Computed values

hexagonal NbWMo2Te8 (P-6m2, #187) was studied in r2SCAN+rVV10, where its density of states within about 0.4 eV of the Fermi level equals 0.300 states/eV per atom. Within MS-PBEl, a neutral Si-on-Au antisite defect (Si_Au) (next to 3 Au) in orthorhombic Ba2Au3Si (Pmm2, #25) (calculated in a cell of 24 atoms) is found to have a density of states within about 0.4 eV of the Fermi level of 0.532 states/eV per atom. Within r2SCAN, tetragonal RuSn2 (I4/mcm, #140) is found to have a density of states within about 0.4 eV of the Fermi level of 0.623 states/eV per atom. Within HSE06, substitutional Ni on the vanadium site (Ni_V) (site 3 of 3) in trigonal VWN2 (P3m1, #156) (site fraction 1/12) is found to have a density of states within about 0.4 eV of the Fermi level of 0.318 states/eV per atom. a (0001)-oriented trigonal Co2Pt3Ni surface (P-3m1, #164) (12.9-Å-thick slab) was studied in r2SCAN, where its density of states within about 0.2 eV of the Fermi level equals 0.889 states/eV per atom and its largest spin moment on one atom equals 2.138 μB. Within r2SCAN, substitutional Pb on the Ta site (Pb_Ta) in tetragonal TiTaW6 (P4/mmm, #123) (site fraction 1/4) is found to have a lattice constant a of 4.511 Å, a lattice constant c of 6.371 Å, a mean distance from the doped site to its 8 nearest neighbours of 2.821 Å and a change in volume per atom of 1.083 %. The (010) surface of IrCuB (Fdd2) (9.9 Å film) was studied in r2SCAN, where its surface energy equals 2.02 J/m². tetragonal V2CoRu (P4/mmm, #123) was studied in LDA (remark: doubtful: it includes the strain energy of another functional's geometry), where its energy of mixing from VRu and VCo in the Pm-3m structure equals -1.719 meV/atom.